Computed values

## Y6UO12 in R-3, neutral Y vacancy, 38-atom cell
LDA+U results
total spin magnetic moment of the cell: 3 Bohr magnetons
maximum local spin moment: 0.498 Bohr magnetons

## LiF2H in P63/mmc, neutral H interstitial, 32-atom cell
r2SCAN+rVV10 results
total spin magnetic moment of the cell: 1 Bohr magnetons
maximum local spin moment: 0.395 Bohr magnetons

## TiMn2S6, neutral Mn vacancy in a sheet, 27-atom cell
r2SCAN+rVV10 results
total spin magnetic moment of the cell: 15 Bohr magnetons
maximum local spin moment: 3.283 Bohr magnetons

## Y2Ni2O7 in No. 227, neutral Va_Y defect, periodic cell with 44 atoms
r2SCAN+rVV10 results
total spin magnetic moment of the cell: 3 Bohr magnetons
maximum local spin moment: 0.442 Bohr magnetons

## alpha-cristobalite germanium oxide, Ag_Ge defect, on 1 of 8 sublattice sites
r2SCAN+rVV10 results
total spin magnetic moment of the cell: 1 Bohr magnetons
maximum local spin moment: 0.192 Bohr magnetons

## RhAsS in No. 29, Ni_Rh defect, on 1 of 8 sublattice sites
r2SCAN+rVV10 results
total spin magnetic moment of the cell: 1 Bohr magnetons
maximum local spin moment: 0.618 Bohr magnetons

## Ga3AlAs2Sb2 in No. 35, neutral Al_As defect, periodic cell with 32 atoms
TASK results
remark: doubtful
total spin magnetic moment of the cell: 0.296 Bohr magnetons
maximum local spin moment: 0.027 Bohr magnetons

## Na2H4AlO4Cl in No. 129, N_O defect, on 1 of 16 sublattice sites
BLYP results
total spin magnetic moment of the cell: 1 Bohr magnetons
maximum local spin moment: 0.826 Bohr magnetons

## Mg3HgSe4 in Pmn21, Au substituting for Hg, 1 in 4
PBEsol+U results
total spin magnetic moment of the cell: 0.991 Bohr magnetons
maximum local spin moment: 0.239 Bohr magnetons

## sphalerite (zinc(II) sulfide), Re_Zn defect, 25% Re doping
WC results
remark: doubtful: the moment doesn't fit the electron count, so bands are partly filled on this k-mesh
total spin magnetic moment of the cell: 0.757 Bohr magnetons
maximum local spin moment: 0.384 Bohr magnetons

## CaSi2O5 in P-1, Bi substituting for Si (site 2 of 5), 1 in 8
r2SCAN+D3(BJ)-ATM results
total spin magnetic moment of the cell: 1 Bohr magnetons
maximum local spin moment: 0.165 Bohr magnetons

## Sr4HgPb2 in No. 166, Ga_Pb defect, on 1 of 8 sublattice sites
r2SCAN meta-GGA results
remark: doubtful
total spin magnetic moment of the cell: 1 Bohr magnetons

## CoNiCuSi in F-43m, Ir substituting for Co, 1 in 8
DFT (PBEsol) results
remark: doubtful
total spin magnetic moment of the cell: 0.000 Bohr magnetons
maximum local spin moment: 0.000 Bohr magnetons
spin polarisation of the electronic states near the Fermi level: -1.54 %

## Pb4SnSe4Te in No. 8, neutral Se_Pb defect (site 3 of 4), periodic cell with 30 atoms
r2SCAN meta-GGA results
total spin magnetic moment of the cell: 2 Bohr magnetons
maximum local spin moment: 0.578 Bohr magnetons

## Pb2VO2F5 in No. 2, Ag_Pb defect (site 1 of 2), on 1 of 8 sublattice sites
r2SCAN meta-GGA results
total spin magnetic moment of the cell: 1 Bohr magnetons
maximum local spin moment: 0.506 Bohr magnetons

## InGa2TeSe2 in No. 156, P_Te defect (site 2 of 2), on 1 of 8 sublattice sites
DD-RSH-CAM results
remark: doubtful
total spin magnetic moment of the cell: 1 Bohr magnetons

## M'-gadolinium orthotantalate, Te_Ta defect, on 1 of 4 sublattice sites
r2SCAN meta-GGA results
total spin magnetic moment of the cell: 27 Bohr magnetons
maximum local spin moment: 6.749 Bohr magnetons

## rutile-type calcium dichloride, In_Ca defect, on 1 of 8 sublattice sites
vdW-DF results
total spin magnetic moment of the cell: 0.999 Bohr magnetons
maximum local spin moment: 0.436 Bohr magnetons

## CsNaPb2Br6 in No. 146, neutral Li_i defect, periodic cell with 30 atoms
r2SCAN meta-GGA results
total spin magnetic moment of the cell: 1 Bohr magnetons
maximum local spin moment: 0.405 Bohr magnetons

## Rb5H3Cl2 in No. 12, neutral Va_Cl defect, periodic cell with 30 atoms
DFT (PBEsol) results
total spin magnetic moment of the cell: 1 Bohr magnetons
maximum local spin moment: 0.015 Bohr magnetons

## WMo2VTe8 in No. 187, Sb_W defect, on 1 of 4 sublattice sites
B1WC results
remark: doubtful: the moment doesn't fit the electron count, so bands are partly filled on this k-mesh
total spin magnetic moment of the cell: 4.476 Bohr magnetons
maximum local spin moment: 1.268 Bohr magnetons

## MgAgCl3 in No. 148, neutral Va_Cl defect, periodic cell with 40 atoms
DFT-LDA results
total spin magnetic moment of the cell: 0.925 Bohr magnetons
maximum local spin moment: 0.144 Bohr magnetons

## Pb3Zn3V2TeO14 in No. 150, Bi_Pb defect, on 1 of 6 sublattice sites
r2SCAN+rVV10 results
total spin magnetic moment of the cell: 1 Bohr magnetons
maximum local spin moment: 0.357 Bohr magnetons

## orthorhombic perovskite lanthanum yttriate, Ba_Y defect, 12.5% Ba doping
r2SCAN meta-GGA results
total spin magnetic moment of the cell: 1 Bohr magnetons
maximum local spin moment: 0.594 Bohr magnetons

## Na5HCl4 in I4/mmm, neutral F interstitial, 30-atom cell
N12 results
total spin magnetic moment of the cell: 0.992 Bohr magnetons

## La3MnGaSe7 in No. 173, neutral Va_Se defect (site 2 of 3), periodic cell with 24 atoms
DFT (PBEsol) results
remark: not the ground state
total spin magnetic moment of the cell: 10 Bohr magnetons
maximum local spin moment: 4.260 Bohr magnetons

## MgZnSe2 in No. 8, Al_Zn defect (site 1 of 2), in-plane biaxial strain of +0.8%, (10-10) orientation (pseudocubic {211}), 1-in-8 substitution
DD-r2SCANH results
remark: doubtful
total spin magnetic moment of the cell: 0.000 Bohr magnetons
maximum local spin moment: 0.000 Bohr magnetons

## CaTiF6 in R-3, Ta substituting for Ti, 1 in 4
mBEEF results
remark: doubtful
total spin magnetic moment of the cell: 0.167 Bohr magnetons
maximum local spin moment: 0.340 Bohr magnetons

## rhombohedral barium titanium oxide, Cr_Ti defect, on 1 of 9 sublattice sites
DFT (PBEsol) results
total spin magnetic moment of the cell: 2 Bohr magnetons
maximum local spin moment: 1.605 Bohr magnetons

## cuprite dicopper oxide, Cr_Cu defect, on 1 of 16 sublattice sites
PBEsol+U results
total spin magnetic moment of the cell: 4.97 Bohr magnetons
maximum local spin moment: 3.945 Bohr magnetons

## TiMo3S7Te in P3m1, Sc substituting for Mo (site 3 of 3), 1 in 9
HSE12 results
total spin magnetic moment of the cell: 2.602 Bohr magnetons
maximum local spin moment: 0.555 Bohr magnetons

## In2Te3 in Cm, As substituting for Te (3-fold site), 1 in 21
r2SCAN meta-GGA results
remark: doubtful
total spin magnetic moment of the cell: 0.477 Bohr magnetons
maximum local spin moment: 0.043 Bohr magnetons